[G₀W₀@r²SCAN] trigonal Na2 Sb2 Th1 in P-3m1, start: r²SCAN: least direct gap by G0W0 from r2SCAN = 1.72 eV, excess of the least direct gap over the band gap by G0W0 from r2SCAN = 0.54 eV
[G₀W₀@r²SCAN] monoclinic tantalum oxide phosphate in Cc: least direct gap by G0W0 from r2SCAN = 6.13 eV, excess of the least direct gap over the band gap by G0W0 from r2SCAN = 0.02 eV